Relaxed structures from a DFT study of Te on O's site in Al2O3 (R-3c)

They can include metastable forms and reference structures, such as a clean host or a free molecule. Learned potentials proposed many of the starting structures, and made any amorphous part.

A periodic cell (Al76O113Te), relaxed in HSE06:
190
Lattice="4.7596 10.9917 -4.3321 7.1393 -9.6178 -4.3321 -11.8989 -1.374 -4.3321" pbc="T T T"
Al -0.001 -0.011 -11.065
Al 0.029 -2.743 -10.639
Al -2.371 1.385 -10.601
Al 2.382 1.359 -10.585
O -3.157 -5.521 -10.001
O -3.037 -2.7 -9.957
O -0.812 -4.187 -9.778
O -0.699 -1.259 -9.753
O -3.305 0.044 -9.76
O -0.72 1.263 -9.755
O -3.113 2.866 -9.761
O 1.658 -2.858 -9.743
O 4.028 -1.262 -9.733
O 1.468 -0.003 -9.739
O 6.208 0 -9.743
O 4.031 1.257 -9.739
O 1.657 2.834 -9.739
O -0.945 4.087 -9.717
O -3.113 5.385 -9.736
Al 0.125 -5.679 -8.972
Al -2.382 -1.325 -8.958
Al 2.392 -1.363 -8.896
Al 7.14 -1.378 -8.91
Al 0.011 2.731 -8.891
Al 4.761 2.739 -8.897
Al -4.755 2.77 -8.919
Al -2.401 6.879 -8.879
Al -4.768 -8.311 -8.426
Al 2.381 -4.1 -8.438
Al 0.015 0.009 -8.419
Al 4.774 0.003 -8.418
Al 9.522 -0.027 -8.405
Al -4.755 0.061 -8.444
Al -2.377 4.125 -8.421
Al 2.391 4.12 -8.412
Al -4.764 8.248 -8.42
Al -1.49 -4.013 -8.172
Te -3.773 -4.055 -7.737
O -3.835 -9.658 -7.585
O -6.424 -8.375 -7.59
O -1.653 -8.379 -7.578
O -4.041 -6.882 -7.601
O 0.802 -6.801 -7.611
O -1.295 -5.661 -7.583
O -6.262 -5.529 -7.564
O 3.281 -5.487 -7.589
O 5.482 -4.253 -7.603
O 0.647 -4.186 -7.604
O 3.11 -2.636 -7.574
O 7.857 -2.631 -7.619
O 5.677 -1.368 -7.59
O 10.479 -1.411 -7.602
O 0.988 -1.325 -7.557
O -6.407 -0.098 -7.581
O 3.138 -0.099 -7.568
O 7.84 -0.084 -7.635
O -1.625 -0.037 -7.581
O -4.021 1.529 -7.592
O 0.741 1.489 -7.58
O 5.493 1.493 -7.577
O 10.245 1.47 -7.575
O 3.312 2.747 -7.577
O -6.205 2.757 -7.588
O -1.448 2.759 -7.579
O 8.06 2.751 -7.592
O -4.022 4.022 -7.591
O 0.734 4.003 -7.574
O 5.494 4.012 -7.586
O -6.38 5.602 -7.594
O -1.658 5.608 -7.57
O 3.121 5.615 -7.583
O -3.837 6.879 -7.576
O 0.929 6.868 -7.569
O -6.402 8.128 -7.582
O -4.028 9.723 -7.573
O -6.473 -2.578 -7.539
O -1.43 -2.403 -7.55
O -3.803 -1.191 -7.522
O -1.663 8.145 -7.541
Al -7.165 -6.886 -6.753
Al 4.766 -2.755 -6.755
Al -7.117 1.378 -6.752
Al 7.148 1.376 -6.754
Al -4.739 5.5 -6.753
Al -2.419 -6.909 -6.742
Al 2.403 -6.889 -6.737
Al 9.487 -2.781 -6.699
Al -2.368 1.409 -6.743
Al 2.39 1.383 -6.74
Al -0.002 5.49 -6.738
Al 4.764 5.493 -6.746
Al -2.385 9.623 -6.719
Al 0.126 -2.627 -6.623
Al -4.887 -2.393 -6.598
Al 4.72 -5.507 -6.29
Al 7.155 -1.363 -6.282
Al -9.512 2.678 -6.334
Al -4.729 2.739 -6.285
Al 4.766 2.747 -6.26
Al 0.012 2.752 -6.256
Al 2.388 6.866 -6.254
Al 7.145 6.873 -6.254
Al 2.379 -9.625 -6.231
Al 0.018 -5.54 -6.226
Al -7.242 -1.344 -6.245
Al -2.336 -1.292 -6.23
Al 2.44 -1.334 -6.244
Al -2.374 6.879 -6.245
Al -4.847 -5.54 -6.15
O 6.357 -5.701 -5.475
O 6.165 -2.786 -5.506
O -10.454 1.331 -5.451
O -7.855 2.582 -5.45
O 4.033 -9.734 -5.414
O 6.401 -8.166 -5.414
O 1.653 -8.132 -5.409
O -0.91 -6.892 -5.402
O 3.826 -6.877 -5.424
O -3.107 -5.662 -5.353
O 1.654 -5.599 -5.427
O -0.745 -3.995 -5.448
O 4.02 -4.024 -5.424
O -8.086 -2.743 -5.399
O 1.493 -2.724 -5.393
O -10.253 -1.496 -5.407
O -0.692 -1.453 -5.362
O 4.048 -1.479 -5.396
O -7.891 0.118 -5.403
O 1.668 0.12 -5.405
O 6.427 0.116 -5.404
O -3.099 0.154 -5.388
O -5.671 1.38 -5.421
O -0.907 1.386 -5.406
O 3.851 1.373 -5.412
O -3.1 2.65 -5.427
O 1.67 2.629 -5.434
O 6.413 2.651 -5.418
O -5.439 4.223 -5.428
O -0.732 4.236 -5.432
O 4.042 4.229 -5.434
O -3.302 5.505 -5.416
O 1.46 5.493 -5.432
O 6.221 5.501 -5.426
O -0.728 6.755 -5.422
O 4.045 6.752 -5.432
O 6.408 8.35 -5.418
O 1.655 8.352 -5.418
O 3.837 9.608 -5.411
O -5.525 -3.966 -5.323
O -3.295 -2.613 -5.311
O -5.583 -1.387 -5.335
Al 7.143 -4.275 -4.829
Al 4.749 -8.261 -4.576
Al -2.4 -4.105 -4.572
Al 2.395 -4.122 -4.562
Al -9.539 -0.007 -4.567
Al 4.773 0.01 -4.565
Al -2.374 4.125 -4.59
Al 2.388 4.128 -4.604
Al 4.758 8.232 -4.586
Al -4.749 0.046 -4.526
Al 0.021 0.026 -4.547
Al 2.376 -6.877 -4.094
Al 4.788 -2.761 -4.082
Al -7.15 1.325 -4.082
Al -2.368 1.371 -4.095
Al 2.383 1.378 -4.103
Al 0.009 5.484 -4.105
Al 4.763 5.498 -4.105
Al -4.769 -2.752 -4.02
Al -0.007 -2.738 -4.039
O 3.09 -5.39 -3.253
O 0.923 -4.12 -3.261
O 0.73 1.247 -3.256
O -1.672 2.849 -3.268
O 3.129 2.844 -3.27
O 0.906 4.05 -3.338
O 3.131 5.37 -3.295
O -1.647 -2.859 -3.233
O 3.115 -2.862 -3.245
O 0.734 -1.265 -3.228
O -4.048 -1.247 -3.215
O -6.219 0.013 -3.219
O -1.453 -0.002 -3.24
O 3.273 0.017 -3.234
O -4.015 1.261 -3.24
Al -2.384 -1.369 -2.393
Al 2.374 -1.385 -2.401
Al -0.014 2.718 -2.44
Al -0.003 -0.018 -1.912

A periodic cell (Al76O113Te), relaxed in HSE06:
190
Lattice="4.7596 10.9917 -4.3321 7.1393 -9.6178 -4.3321 -11.8989 -1.374 -4.3321" pbc="T T T"
O -1.565 0.122 -11.738
Al 0.063 -0.003 -11.013
Al 0.02 -2.768 -10.559
Al 2.384 1.4 -10.581
Al -2.344 1.359 -10.522
O 3.986 -1.297 -9.763
O 6.101 -0.057 -9.796
O -3.102 -5.39 -9.74
O -0.912 -4.139 -9.729
O -3.091 -2.873 -9.73
O 1.659 -2.876 -9.733
O -0.696 -1.284 -9.699
O -3.295 -0.003 -9.72
O 1.477 0.011 -9.727
O -0.698 1.278 -9.68
O 4.025 1.272 -9.747
O -3.067 2.876 -9.706
O 1.654 2.872 -9.731
O -0.902 4.156 -9.709
O -3.107 5.388 -9.735
Al -4.757 -5.469 -8.9
Al 0.01 -5.493 -8.9
Al -2.363 -1.382 -8.891
Al 2.371 -1.38 -8.893
Al 7.176 -1.379 -8.925
Al -4.741 2.746 -8.901
Al 0.009 2.763 -8.875
Al 4.697 2.786 -8.863
Al -2.396 6.864 -8.904
Al -4.606 -8.193 -8.397
Al -2.37 -4.121 -8.412
Al 2.384 -4.11 -8.43
Al -4.756 -0.005 -8.423
Al 0.007 0.011 -8.391
Al 4.757 -0.001 -8.427
Al -2.369 4.113 -8.392
Al 2.364 4.13 -8.41
Al -4.776 8.22 -8.43
Al 9.672 -0.05 -8.194
O -3.799 -9.607 -7.551
O -1.649 -8.346 -7.575
O -3.99 -6.718 -7.566
O 0.708 -6.743 -7.6
O -6.208 -5.477 -7.574
O -1.453 -5.487 -7.572
O 3.308 -5.466 -7.592
O -4.03 -4.226 -7.587
O 0.739 -4.228 -7.585
O 5.493 -4.221 -7.583
O 7.877 -2.658 -7.574
O -6.414 -2.636 -7.601
O -1.641 -2.639 -7.578
O 3.114 -2.628 -7.582
O -3.829 -1.376 -7.587
O 0.937 -1.369 -7.57
O 5.69 -1.367 -7.598
O -6.416 -0.116 -7.599
O -1.643 -0.116 -7.569
O 3.118 -0.106 -7.581
O -4.024 1.481 -7.577
O 0.745 1.488 -7.554
O 5.516 1.5 -7.6
O -6.209 2.74 -7.583
O -1.445 2.75 -7.558
O 3.3 2.752 -7.57
O -4.025 4.001 -7.572
O 0.731 4.005 -7.563
O 5.473 4.024 -7.561
O -6.392 5.582 -7.578
O -1.654 5.596 -7.565
O 3.112 5.586 -7.567
O 0.921 6.837 -7.611
O -3.842 6.852 -7.583
O -1.676 8.094 -7.603
O -4.068 9.709 -7.591
O -6.274 -8.242 -7.482
O 10.49 -1.45 -7.521
O 7.894 -0.171 -7.494
O 8.075 2.895 -7.456
O -6.389 8.107 -7.54
Al 2.364 -6.808 -6.764
Al -4.764 -2.739 -6.763
Al -7.136 1.363 -6.764
Al -2.485 9.503 -6.76
Al -2.358 -6.852 -6.718
Al -7.124 -6.814 -6.678
Al 9.514 -2.786 -6.71
Al 0.008 -2.749 -6.744
Al 4.767 -2.713 -6.747
Al -2.37 1.371 -6.732
Al 2.388 1.373 -6.724
Al 7.171 1.396 -6.735
Al -4.753 5.478 -6.738
Al -0.002 5.49 -6.734
Al 4.764 5.501 -6.723
Al 1.864 -9.523 -6.343
Al -4.748 -5.483 -6.251
Al -0.003 -5.487 -6.257
Al 4.775 -5.411 -6.286
Al -7.155 -1.38 -6.279
Al -2.371 -1.388 -6.264
Al 2.387 -1.368 -6.255
Al -9.504 2.749 -6.26
Al -4.761 2.733 -6.254
Al -2.378 6.835 -6.253
Al 7.145 6.865 -6.259
Al 7.15 -1.37 -6.248
Al 0.004 2.74 -6.237
Al 4.774 2.748 -6.236
Al 2.382 6.801 -6.249
O 1.496 -7.999 -5.455
O -3.295 -2.778 -5.454
O -5.513 -1.5 -5.475
O 1.65 8.242 -5.464
Te 3.935 -9.559 -5.41
O 6.521 -8.056 -5.363
O -0.949 -6.844 -5.401
O 3.815 -6.662 -5.369
O -3.108 -5.605 -5.41
O 1.637 -5.56 -5.412
O 6.42 -5.586 -5.403
O -5.503 -4.015 -5.426
O -0.717 -4.015 -5.427
O 4.042 -3.959 -5.421
O -8.067 -2.75 -5.419
O 1.471 -2.744 -5.417
O 6.224 -2.735 -5.419
O -10.25 -1.498 -5.413
O -0.715 -1.5 -5.428
O 4.038 -1.466 -5.427
O -7.894 0.111 -5.447
O -3.101 0.108 -5.434
O 1.659 0.11 -5.409
O 6.413 0.119 -5.412
O -10.389 1.397 -5.395
O -5.708 1.35 -5.448
O -0.92 1.376 -5.411
O 3.842 1.376 -5.421
O -7.862 2.644 -5.425
O -3.103 2.633 -5.422
O 1.655 2.626 -5.401
O 6.415 2.635 -5.4
O -5.481 4.224 -5.414
O -0.73 4.224 -5.398
O 4.036 4.222 -5.401
O -3.3 5.483 -5.415
O 1.454 5.454 -5.412
O 6.231 5.487 -5.413
O -0.728 6.745 -5.416
O 4.043 6.729 -5.408
O 6.437 8.335 -5.408
O 3.932 9.558 -5.36
Al -2.372 -4.137 -4.593
Al 2.401 -4.101 -4.572
Al -9.508 -0.027 -4.579
Al -4.757 -0.035 -4.633
Al 0.006 -0.004 -4.576
Al 4.767 0.007 -4.583
Al -2.381 4.109 -4.581
Al 2.384 4.103 -4.564
Al 4.805 8.198 -4.569
Al 4.944 -7.749 -4.48
Al 2.348 -6.815 -4.059
Al -4.787 -2.801 -4.141
Al 0.038 -2.761 -4.115
Al 4.763 -2.735 -4.098
Al -7.18 1.399 -4.147
Al -2.406 1.36 -4.088
Al 2.374 1.366 -4.081
Al 0.008 5.49 -4.089
Al 4.767 5.475 -4.085
O -4.08 -1.33 -3.416
O -4.155 1.328 -3.366
O -1.611 -2.937 -3.303
O 3.116 -2.849 -3.253
O 0.743 -1.28 -3.253
O -6.375 -0.058 -3.342
O -1.413 -0.049 -3.328
O 3.301 -0.005 -3.255
O 3.111 2.854 -3.254
O 3.125 -5.351 -3.225
O 0.934 -4.125 -3.243
O 0.733 1.257 -3.232
O -1.668 2.847 -3.221
O 0.924 4.113 -3.237
O 3.113 5.369 -3.242
Al -2.411 -1.531 -2.625
Al 2.379 -1.376 -2.409
Al 0.012 2.746 -2.398
Al -0.02 -0.036 -1.902

A periodic cell (Al76O113Te, charge -1, net moment 1 μB), relaxed in HSE06:
190
Lattice="4.7596 10.9917 -4.3321 7.1393 -9.6178 -4.3321 -11.8989 -1.374 -4.3321" pbc="T T T"
O -1.485 0.292 -11.684
Al 0.125 0.034 -10.985
Al 0.032 -2.769 -10.593
Al 2.419 1.415 -10.581
Al -2.341 1.433 -10.485
O 1.668 -2.873 -9.751
O 3.99 -1.295 -9.765
O 6.12 -0.071 -9.787
O -3.105 -5.424 -9.744
O -0.924 -4.131 -9.75
O -3.188 -2.976 -9.701
O -0.569 -1.265 -9.674
O 1.521 0.043 -9.726
O -3.366 0.121 -9.669
O 4.039 1.264 -9.746
O -3.08 2.915 -9.693
O 1.667 2.878 -9.733
O -0.902 4.164 -9.709
O -3.109 5.406 -9.74
O -0.683 1.312 -9.639
Te 8.805 1.197 -9.479
Al -2.37 -1.38 -9.026
Al 7.204 -1.402 -8.953
Al -4.757 -5.479 -8.897
Al 0.005 -5.489 -8.91
Al 2.375 -1.377 -8.898
Al -4.762 2.756 -8.893
Al 0.021 2.783 -8.865
Al 4.741 2.761 -8.891
Al -2.389 6.879 -8.906
Al -4.613 -8.194 -8.403
Al -2.382 -4.129 -8.419
Al 2.384 -4.125 -8.439
Al -4.775 0.003 -8.387
Al 0.01 0.022 -8.374
Al 4.771 -0.02 -8.425
Al -2.376 4.126 -8.392
Al 2.381 4.119 -8.423
Al -4.782 8.222 -8.445
O 0.912 6.791 -7.672
O -3.771 -9.584 -7.551
O -1.627 -8.341 -7.573
O -3.991 -6.725 -7.568
O 0.73 -6.75 -7.597
O -6.211 -5.471 -7.574
O -1.446 -5.495 -7.59
O 3.302 -5.491 -7.591
O -4.035 -4.243 -7.575
O 0.738 -4.234 -7.603
O 5.483 -4.24 -7.584
O 7.861 -2.665 -7.595
O -6.422 -2.637 -7.591
O -1.643 -2.637 -7.62
O 3.099 -2.644 -7.588
O -3.837 -1.379 -7.602
O 0.949 -1.364 -7.565
O 5.636 -1.411 -7.584
O 10.469 -1.441 -7.574
O -6.425 -0.104 -7.568
O -1.652 -0.108 -7.591
O 3.124 -0.114 -7.579
O -4.044 1.502 -7.558
O 5.487 1.501 -7.586
O 3.3 2.747 -7.577
O -6.222 2.759 -7.575
O -4.032 4.013 -7.571
O 0.735 4.003 -7.572
O 5.473 4.021 -7.575
O -6.401 5.603 -7.587
O -1.662 5.6 -7.571
O 3.12 5.568 -7.586
O -3.843 6.862 -7.587
O -6.414 8.141 -7.58
O -1.665 8.102 -7.601
O -4.046 9.713 -7.597
O -6.296 -8.205 -7.505
O 0.75 1.495 -7.544
O -1.453 2.763 -7.55
O 7.704 -0.185 -7.415
Al 9.523 0.073 -7.384
O 8.049 2.909 -7.414
Al 0.001 -2.753 -6.769
Al -4.764 -2.741 -6.76
Al 4.732 -2.746 -6.75
Al -2.352 -6.852 -6.728
Al 2.379 -6.851 -6.74
Al -7.133 -6.792 -6.688
Al 9.491 -2.796 -6.723
Al -7.138 1.377 -6.747
Al -2.375 1.372 -6.735
Al 2.391 1.365 -6.73
Al 7.09 1.445 -6.675
Al -4.76 5.491 -6.748
Al -0.01 5.488 -6.748
Al 4.767 5.502 -6.735
Al -2.447 9.537 -6.749
Al 2.086 -9.603 -6.387
Al 0.013 -5.499 -6.27
Al 4.773 -5.438 -6.286
Al -7.152 -1.375 -6.267
Al -2.375 -1.385 -6.32
Al 2.379 -1.373 -6.257
Al -9.5 2.741 -6.262
Al -2.385 6.844 -6.255
Al 2.372 6.762 -6.291
Al 7.137 6.877 -6.257
Al -4.746 -5.48 -6.249
Al 7.059 -1.392 -6.218
Al -4.76 2.744 -6.25
Al 0.006 2.739 -6.237
Al 4.734 2.762 -6.246
O 1.576 8.16 -5.605
O 1.57 -8.063 -5.454
O -0.714 -4.026 -5.461
O -3.298 -2.766 -5.469
O -5.506 -1.497 -5.465
O -0.72 -1.502 -5.463
O 6.532 -8.05 -5.379
O -0.923 -6.86 -5.415
O 3.831 -6.718 -5.383
O -3.091 -5.614 -5.433
O 1.646 -5.586 -5.413
O 6.423 -5.586 -5.411
O -5.502 -4.007 -5.429
O 4.027 -3.985 -5.425
O 1.47 -2.765 -5.439
O 6.188 -2.764 -5.408
O -8.065 -2.745 -5.423
O -10.239 -1.484 -5.432
O 4.019 -1.478 -5.413
O -7.876 0.116 -5.429
O -3.1 0.106 -5.449
O 1.659 0.119 -5.427
O 6.373 0.13 -5.363
O -10.381 1.394 -5.396
O -5.687 1.36 -5.424
O -0.919 1.372 -5.422
O 3.829 1.379 -5.414
O -7.853 2.64 -5.423
O -3.111 2.625 -5.406
O 1.655 2.63 -5.401
O 6.352 2.66 -5.378
O -5.487 4.229 -5.419
O -0.737 4.214 -5.404
O 4.023 4.23 -5.406
O 1.443 5.431 -5.43
O -3.302 5.477 -5.417
O 6.224 5.494 -5.417
O -0.743 6.723 -5.422
O 4.03 6.719 -5.428
O 6.435 8.342 -5.413
Al -2.37 -4.135 -4.624
Al 2.392 -4.117 -4.574
Al -9.497 -0.023 -4.577
Al -4.74 -0.043 -4.636
Al 0.004 -0.016 -4.601
Al 4.74 0.008 -4.563
Al -2.384 4.101 -4.578
Al 2.379 4.106 -4.566
Al 4.717 8.258 -4.624
Al 4.954 -7.796 -4.489
Al 2.361 -6.84 -4.06
Al -4.763 -2.788 -4.122
Al 0.04 -2.759 -4.139
Al 4.754 -2.738 -4.096
Al -2.388 1.343 -4.084
Al -7.148 1.389 -4.122
Al 2.371 1.372 -4.09
Al -0.004 5.483 -4.104
Al 4.757 5.502 -4.094
O -1.613 -2.964 -3.367
O -4.066 -1.299 -3.372
O 0.932 -4.124 -3.256
O 3.114 -2.855 -3.256
O 0.795 -1.261 -3.35
O -6.316 -0.043 -3.308
O -1.418 -0.034 -3.331
O 3.302 0.005 -3.253
O -4.089 1.269 -3.289
O 3.119 -5.352 -3.232
O 0.735 1.268 -3.245
O -1.66 2.841 -3.227
O 3.111 2.856 -3.25
O 0.922 4.113 -3.246
O 3.105 5.369 -3.249
Al -2.295 -1.574 -2.525
Al 2.374 -1.377 -2.421
Al 0.015 2.752 -2.402
Al 0.001 -0.016 -1.955
O -0.733 -1.502 -1.324
